Sr3MoN4 (#15)
functional: DFT (r2SCAN)
highest principal lattice thermal conductivity (LTC) at room temperature from an r2SCAN phonon BTE calculation: 2.09 W/m·K

zinc-blende GaP
functional: full matrix elements in PBEsol, on HSE06's bands
hole mobility μh (full matrix elements): 250 cm²/Vs

Cu3Ge (#221)
functional: DFT (r2SCAN)
G: 51 GPa
E: 136 GPa

α-Gd2Mo3O12
functional: DFT (r2SCAN)
MFP below which phonons contribute 50% of κ_lat at room temperature (r²SCAN, BTE): 2.0 nm
four-phonon scattering fraction for heat-carrying modes at room temperature from the Boltzmann transport equation with r2SCAN: 19.0 %

Ti2TaTl (#225)
functional: DFT (r2SCAN)
ΔHf: 0.09 eV atom⁻¹

MgHgTe2 (#115)
functional: Boltzmann equation in r²SCAN+rVV10
r2SCAN BTE coherent share of κ_lat at room temperature: 5.76 %
lattice thermal conductivity anisotropy ratio κ_max/κ_min at room temperature (BTE, r2SCAN): 1.48
lattice thermal conductivity along the least conductive direction at room temperature (BTE, r2SCAN): 0.88 W/m·K
r2SCAN BTE mode-averaged phonon linewidth normalized by frequency at room temperature: 4.64 %
average lattice thermal conductivity at room temperature (r2SCAN+rVV10): 1.16 W/m·K

La6CoSn2 (Amm2)
functional: DFT (r2SCAN)
ΔHf: -0.49 eV atom⁻¹

La4HfN5 (C2/m)
functional: DFT (r2SCAN)
cell volume per atom: 16.9 Å3/atom